Calculated properties

Calculations on O-site Te (Te_O) in monoclinic HfO2 in #14 (on O bonded to 4 Hf at 2.20 Å on average, magnetization 1 μB per cell at charge +3 and 0 μB per cell at charge +2, not the lowest-energy form at charge +2) with r²SCAN + one-dimensional multiphonon theory with HSE06 coupling (remark: it has rearranged away from the named sites; one charge is never the lowest (negative U); the host also self-traps holes; the repulsion is overstated; such values missed their lab check badly, and real capture can be far faster) yield a σp(T = 300 K) for direct multiphonon capture of a hole at a defect of charge +2 of 2.6e-22 cm².
Calculations on technetium replacing gallium in wurtzite gallium nitride in P6$_{3}$mc, #186 (overall spin moment 2 μB when the defect charge is +2, 1 μB when it is +1) with DD-r²SCAN + one-dimensional multiphonon theory with HSE06 coupling (remark: other routes probably dominate; depends on where the coupling is taken; such values missed their lab check badly, and real capture can be far faster) yield a direct multiphonon-emission cross section for conduction-band electron capture at 300 K, q = +2 of 6.9e-21 cm².
With HSE06 + one-dimensional multiphonon theory, we obtain for Si-site Ca (Ca_Si) in 4H-SiC (Si(k) site, total magnetization 1 μ_B (q = -1) and 0 μ_B (q = -2)) (remark: from an extrapolated curve; other routes probably dominate; depends on where the coupling is taken; such values missed their lab check badly, and real capture can be far faster) a σp(T = 300 K) for direct multiphonon capture of a hole at a defect of charge -2 of 7.2e-19 cm², a σp(T = 150 K) for direct multiphonon capture of a hole at a defect of charge -2 of 6.7e-19 cm², a σp(T = 450 K) for direct multiphonon capture of a hole at a defect of charge -2 of 1.4e-18 cm², a hole capture coefficient Cp at 300 K by direct multiphonon capture, initial charge state -2 of 6.5e-12 cm³/s and a thermal activation energy of σp near 300 K, hole capture by the defect in charge state -2 of 0.03 eV.